Simulation summary

| Formula | Space group | Case | Functional | Remark | Result |
|---|---|---|---|---|---|
| MgO | Fm-3m | Y on Mg's site | DD-RSH-CAM | - | nearest-neighbor Y-O distance (charge state +1) 2.18 Å; off-centre displacement of the Y atom at charge +1 0.00 Å |
| tetragonal BaTiO₃ | P4mm | Y at the Ba position | r2SCAN meta-GGA | the perfect host is probably unstable at 0 K | nearest-neighbor Y-O distance (charge state +1) 2.31 Å; off-centre displacement of the Y atom at charge +1 0.52 Å |
| ferroelectric LiTaO₃ | R3c | Y at the Li position | DD-RSH-CAM | - | nearest-neighbor Y-O distance (charge state +2) 2.16 Å; off-centre displacement of the Y atom at charge +2 0.30 Å; nearest-neighbor Y-O distance (charge state +1) 2.16 Å; off-centre displacement of the Y atom at charge +1 0.22 Å |
| hexagonal La₂O₃ | P-3m1 | Y at the La position | HSE06 hybrid DFT | this charge state isn't settled | nearest-neighbor Y-O distance (charge state +2) 2.18 Å; off-centre displacement of the Y atom at charge +2 0.34 Å; nearest-neighbor Y-O distance (charge state -2) 2.19 Å; off-centre displacement of the Y atom at charge -2 0.11 Å |
| PbZrO3 | Pbam | Y on Zr's site | DD-RSH-CAM | this charge state isn't settled | nearest-neighbor Y-O distance (charge state +1) 2.18 Å; off-centre displacement of the Y atom at charge +1 0.05 Å; nearest-neighbor Y-O distance (charge state -1) 2.14 Å; off-centre displacement of the Y atom at charge -1 0.03 Å |
| ordered Hf₀.₅Zr₀.₅O₂ | P-1 | Y at the Hf position, an ordered alloy | HSE06 hybrid DFT | - | nearest-neighbor Y-O distance (charge state +1) 2.17 Å; off-centre displacement of the Y atom at charge +1 0.17 Å; nearest-neighbor Y-O distance (charge state -1) 2.17 Å; off-centre displacement of the Y atom at charge -1 0.04 Å |
| α-quartz GeO2 | P3121 | Y on Ge's site | HSE06 hybrid DFT | - | nearest-neighbor Y-O distance (charge state +3) 2.01 Å; off-centre displacement of the Y atom at charge +3 1.98 Å; nearest-neighbor Y-O distance (charge state +1) 2.04 Å; off-centre displacement of the Y atom at charge +1 1.47 Å; nearest-neighbor Y-O distance (charge state -1) 2.09 Å; off-centre displacement of the Y atom at charge -1 0.25 Å |
| hafnon (HfSiO₄) | - | Y at the Si position | r2SCAN meta-GGA | this charge state isn't settled | nearest-neighbor Y-O distance (charge state +3) 2.01 Å; off-centre displacement of the Y atom at charge +3 1.55 Å; nearest-neighbor Y-O distance (charge state +2) 2.03 Å; off-centre displacement of the Y atom at charge +2 1.35 Å; nearest-neighbor Y-O distance (charge state 0) 2.02 Å; off-centre displacement of the Y atom at charge 0 0.56 Å |
| wurtzite BeO | P63mc | Y on Be's site | HSE06 hybrid DFT | - | nearest-neighbor Y-O distance (charge state -2) 2.09 Å; off-centre displacement of the Y atom at charge -2 0.43 Å; nearest-neighbor Y-O distance (charge state -3) 2.10 Å; off-centre displacement of the Y atom at charge -3 0.42 Å |
| beta-Ga₂O₃ | - | Y at the Ga position, on the 4i site with 6 O neighbours at a mean 2.00 Å | HSE06 hybrid DFT | this charge state isn't settled | nearest-neighbor Y-O distance (charge state +1) 2.13 Å; off-centre displacement of the Y atom at charge +1 0.18 Å; nearest-neighbor Y-O distance (charge state 0) 2.14 Å; off-centre displacement of the Y atom at charge 0 0.14 Å |
| macedonite (PbTiO₃) | - | Y at the Ti position | DD-RSH-CAM | this charge state isn't settled | nearest-neighbor Y-O distance (charge state +1) 2.15 Å; off-centre displacement of the Y atom at charge +1 0.07 Å; nearest-neighbor Y-O distance (charge state 0) 2.17 Å; off-centre displacement of the Y atom at charge 0 0.02 Å; nearest-neighbor Y-O distance (charge state -1) 2.10 Å; off-centre displacement of the Y atom at charge -1 0.10 Å |